Simulation summary

- Cd3Cr2O7 [Cmcm, No. 63]: PBE+U average volume per atom 11.8 Å³/atom
- B-tantala: DFT (r2SCAN) electron band mass 1.98 m_0
- ordered MgS0.5Se0.5 [P-4m2, No. 115]: DFT (LDA) computed band-gap energy 2.61 eV
- MoSeTe [P-3m1], +0.5% biaxial strain in the (0001) plane: rev-vdW-DF2 computed direct gap Eg,dir 1.185 eV
- Hf6CN5 [P-3m1, No. 164], -0.5% uniaxial strain along [1-100]: DFT (r2SCAN) avg. transverse strain εT 0.134 %
- TiS2 [P-3m1], +1.2% biaxial strain in the (0001) plane: r²SCAN+rVV10 strain energy 2.709 meV atom⁻¹, avg. in-plane stress (+ = tension) 2.116 GPa
- LiAgCl2 [R-3m, No. 166], -3% uniaxial strain along [0001]: DFT (PBEsol) harmonic average of the effective mass of holes over crystal directions 0.982 m_0, strain energy 1.720 meV atom⁻¹, uniaxial stress (tension positive) -0.944 GPa
- perovskite-type GdRh3B, -1.2% uniaxial strain along [001]: MACE-MPA-0 (machine-learned potential) strain energy 1.559 meV atom⁻¹, uniaxial stress (tension positive) -2.779 GPa
- Ta3TiC4 [Pmmm, No. 47], +3% uniaxial strain along [010]: DFT (PBE) average volume per atom 11.2 Å³/atom
- AgAuSn8 [C222, No. 21]: DFT (r2SCAN) E_f 0.09 eV per atom
- InTe, sheet, -1% biaxial strain in its plane: DFT (PBE) average nearest-neighbor distance 2.845 Å, distance between the outermost atomic planes 5.644 Å, min. Te–1NN distance 2.872 Å, d_max from Te to its first coordination shell 2.872 Å
- Ga2BAs3 [P3m1, No. 156]: DFT (r2SCAN) average volume per atom 19.7 Å³/atom
- Na2TeO3 (disodium tellurite) [Pma2, No. 28], -0.75% uniaxial strain along [100]: DFT (PBEsol) a 10.52 Å, lattice parameter b 4.831 Å, cell length c 3.714 Å, mass density 3.901 g/cc, average nearest-neighbor distance 2.026 Å, min. Na–1NN distance 2.267 Å
- PbMgI4 [R-3m, No. 166]: DFT (PBE) electron band mass 0.72 m_0
- NaCl-type cuprous chloride: GFN1-xTB (tight binding) G_VRH 25.37 GPa, polycrystalline Young's modulus (Hill) 69.22 GPa, stiffness matrix element C11 140.5 GPa, stiffness matrix element C12 57.31 GPa, stiffness matrix element C44 18.02 GPa [measured: CuCl (F-43m): shear modulus = 8.9 GPa, Young's modulus = 24.8 GPa]
- NbWO4 [Cmmm, No. 65]: AM05 E_f -2.23 eV per atom
- MnZnPCl, 2D sheet: DFT (r2SCAN) (remark: not the ground state; doubtful) ionization potential 4.72 eV
- WO3 [Pm-3m], -1.5% uniaxial strain along [110]: PET-OMAD-S (machine-learned potential) lowest ω_opt(Γ) (< 0 if imaginary) -201.9 1/cm
- AgO4I [I-42m], +1% biaxial strain in the (001) plane: PBE+D3(BJ) strain perpendicular to the (001) plane -1.204 %
- ordered Cd0.5Zn0.5Te [P3m1, No. 156], +1% biaxial strain in the (0001) plane: DFT (PBEsol) electron band mass 0.06 m_0
- h-boron nitride, +1% uniaxial strain along [1-100]: rev-vdW-DF2 avg. transverse strain εT -0.083 %
- BiSbSe2Te [R3m, No. 160]: PBE+D3(BJ) stiffness matrix element C13 26.32 GPa, stiffness matrix element C33 47.80 GPa, stiffness matrix element C44 33.15 GPa, polycrystalline Poisson's ratio ν (Hill average) 0.243
- TaNb2C3 [P-3m1, No. 164]: PET-MAD-S 1.6 (machine-learned potential) E_f -0.71 eV per atom
- LiYZr2O6 [Amm2, No. 38]: DFT (PBE) average volume per atom 14.2 Å³/atom